interstitial sulfur impurity in an asymmetric Σ75 coincidence boundary of fcc copper, (3 -4 0)/(2 -11 10), 52.2°, site ranked 9 of 62 from the most stable by a learned potential, 1.04 solute atoms per nm²
functional: GGA-PBEsol
remark: not checked against measurements; the solute changed the boundary's structure
segregation energy relative to the most stable bulk Cu site (negative = bound): -0.73 eV